First-principles data

| Crystal | Symmetry | Theory | Workfunction [eV] |
|---|---|---|---|
| (110) BaCu4S4 surface | No. 87 | DFT (r2SCAN) | 3.3 |